gas-phase reaction YCp3(NHMe2) → YCp3 + HNMe2 by ωB97M-V//PBE0-D3(BJ) (remark: not checked against measurements) => BDE_298 79.0 kJ mol⁻¹, reaction Gibbs free energy at 298 K and 1 bar 29 kJ mol⁻¹, reaction Gibbs free energy at 500 K and 1 bar -5 kJ mol⁻¹, reaction Gibbs free energy at 700 K and 1 bar -37 kJ mol⁻¹